{"compound": "Pb3Ra", "space_group": "Pm-3m, No. 221", "method": "r2SCAN+rVV10", "computed band gap [eV]": 0.00}
{"compound": "HfO2: polar orthorhombic HfO2 with 1 C and 3 Si added, and 3 Hf removed, structure 4a3e69", "method": "PBEsol", "energy difference ΔE with respect to the starting configuration [eV]": 1.33}